Compound	Symmetry	Case	Theory	Density of states N(E) averaged over approximately EF ± 0.2 eV [states/eV per atom]
CuAuTi₄	P4/mmm, tetragonal	in the Ti₄NiCu lattice	LAK	0.474